First-principles data

Within r²SCAN, NiInNbS<sub>3</sub> (No. 63) is found to have a modulus of rigidity (G) of 28.7 GPa, a Young's modulus E of 71.6 GPa, a Poisson's ratio of 0.25, a density ρ of 5.39 g cm⁻³, an inverse volume compressibility of 40.5 GPa and a universal anisotropy index (5G_V/G<sub>R</sub> + K<sub>V</sub>/K<sub>R</sub> − 6) of 3.5. Within r²SCAN, Pd<sub>5</sub>PtAs (No. 123) is found to have a modulus of rigidity (G) of 55.8 GPa, a Young's modulus E of 152 GPa, a Poisson's ratio of 0.36, a density ρ of 12.2 g cm⁻³, an inverse volume compressibility of 181 GPa and a universal anisotropy index (5G_V/G<sub>R</sub> + K<sub>V</sub>/K<sub>R</sub> − 6) of 0.39. Sr<sub>2</sub>TaN<sub>3</sub> (No. 15) was studied in r²SCAN, where its modulus of rigidity (G) equals 41.0 GPa, its Young's modulus E equals 104 GPa, its Poisson's ratio equals 0.27, its density ρ equals 6.20 g cm⁻³, its inverse volume compressibility equals 74.7 GPa and its universal anisotropy index (5G_V/G<sub>R</sub> + K<sub>V</sub>/K<sub>R</sub> − 6) equals 0.41. Within r²SCAN, YMgAgGa (No. 216) is found to have a modulus of rigidity (G) of 30.9 GPa, a Young's modulus E of 80.9 GPa, a Poisson's ratio of 0.31, a density ρ of 5.87 g cm⁻³, an inverse volume compressibility of 70.7 GPa and a universal anisotropy index (5G_V/G<sub>R</sub> + K<sub>V</sub>/K<sub>R</sub> − 6) of 0.70. Ca<sub>2</sub>VO<sub>4</sub> (No. 122) was studied in r2SCAN+U, where its modulus of rigidity (G) equals 32.1 GPa, its Young's modulus E equals 84.9 GPa, its Poisson's ratio equals 0.32, its density ρ equals 3.11 g cm⁻³, its inverse volume compressibility equals 78.9 GPa and its universal anisotropy index (5G_V/G<sub>R</sub> + K<sub>V</sub>/K<sub>R</sub> − 6) equals 0.26. Within r²SCAN, Sc<sub>5</sub>CoZn<sub>4</sub> (No. 123) is found to have a modulus of rigidity (G) of 53.4 GPa, a Young's modulus E of 133 GPa, a Poisson's ratio of 0.24, a density ρ of 5.05 g cm⁻³, an inverse volume compressibility of 84.9 GPa and a universal anisotropy index (5G_V/G<sub>R</sub> + K<sub>V</sub>/K<sub>R</sub> − 6) of 0.72. Co<sub>6</sub>AgP<sub>4</sub> (No. 187) was studied in r²SCAN, where its modulus of rigidity (G) equals 103 GPa, its Young's modulus E equals 267 GPa, its Poisson's ratio equals 0.30, its density ρ equals 7.88 g cm⁻³, its inverse volume compressibility equals 219 GPa and its universal anisotropy index (5G_V/G<sub>R</sub> + K<sub>V</sub>/K<sub>R</sub> − 6) equals 0.04. Au<sub>2</sub>SiBi (No. 166) was studied in r²SCAN, where its modulus of rigidity (G) equals 21.0 GPa, its Young's modulus E equals 58.9 GPa, its Poisson's ratio equals 0.40, its density ρ equals 12.4 g cm⁻³, its inverse volume compressibility equals 99.7 GPa and its universal anisotropy index (5G_V/G<sub>R</sub> + K<sub>V</sub>/K<sub>R</sub> − 6) equals 9.1. Within r2SCAN+rVV10, Pr<sub>2</sub>BiN (No. 129) is found to have a modulus of rigidity (G) of 24.2 GPa, a Young's modulus E of 64.9 GPa, a Poisson's ratio of 0.34, a density ρ of 7.88 g cm⁻³, an inverse volume compressibility of 66.3 GPa and a universal anisotropy index (5G_V/G<sub>R</sub> + K<sub>V</sub>/K<sub>R</sub> − 6) of 5.1. Within r²SCAN, Mg<sub>2</sub>InN (No. 194) is found to have a modulus of rigidity (G) of 22.8 GPa, a Young's modulus E of 61.2 GPa, a Poisson's ratio of 0.35, a density ρ of 4.34 g cm⁻³, an inverse volume compressibility of 62.9 GPa and a universal anisotropy index (5G_V/G<sub>R</sub> + K<sub>V</sub>/K<sub>R</sub> − 6) of 15. Ca<sub>2</sub>OsH<sub>6</sub> (No. 225) was studied in r²SCAN, where its modulus of rigidity (G) equals 45.0 GPa, its Young's modulus E equals 109 GPa, its Poisson's ratio equals 0.21, its density ρ equals 4.89 g cm⁻³, its inverse volume compressibility equals 63.3 GPa and its universal anisotropy index (5G_V/G<sub>R</sub> + K<sub>V</sub>/K<sub>R</sub> − 6) equals 0.06. Within r²SCAN, MgPt<sub>2</sub>Al<sub>2</sub> (No. 59) is found to have a modulus of rigidity (G) of 35.9 GPa, a Young's modulus E of 98.8 GPa, a Poisson's ratio of 0.37, a density ρ of 9.39 g cm⁻³, an inverse volume compressibility of 131 GPa and a universal anisotropy index (5G_V/G<sub>R</sub> + K<sub>V</sub>/K<sub>R</sub> − 6) of 2.1.